DFT results

We ran PBEsol on Ca3TaO4 (space group Pm-3m) and found that its K0 is 154 GPa.
We ran r2SCAN on AgGaTe2 (silver gallium telluride) (space group I-42d) and found that its K0 is 47 GPa. When it is measured, the bulk modulus is 35.7 GPa (chalcopyrite).
When MgZn2Te3 (space group P3m1) is calculated with r2SCAN, the K0 is 45 GPa.
We ran PBE on BaPd2PAs (space group P4mm) and found that its K0 is 58 GPa.